Calculated properties

B2 Cd1 H4 O6 [C2/c, monoclinic] | r2SCAN | energy of formation: -1.71 eV/atom
cesium bismuth mercury bromide (CsBiHgBr₆) [P312, trigonal] | r²SCAN+rVV10 | energy of formation: -0.98 eV/atom
Br1 Te1 Y1 [Pmmn, orthorhombic] | r²SCAN+rVV10 | energy of formation: -1.87 eV/atom
ordered Rb₁.₅K₀.₅CuSb [Pm, monoclinic] | r²SCAN+rVV10 | energy of formation: -0.38 eV/atom